Calculated properties

Formula; Case; Method; Remark; ¹⁷O quadrupole coupling constant (C_Q) [MHz]; Asymmetry η_Q of the quadrupole coupling tensor
InGaZnO4 in the amorphous state; "O atom (bonded to 2 In and 1 Ga; 2.64 Å from the defect) at interstitial H (charge -1; as H on metal; nearest metals Ga at 1.8 Å, In at 1.9 Å, Ga at 2.7 Å, Zn at 3.0 Å and In at 3.1 Å)"; DFT-r2SCAN; "such values missed their lab check; a learned potential made the glass; usually not the lowest form at this charge"; 4.21; 0.45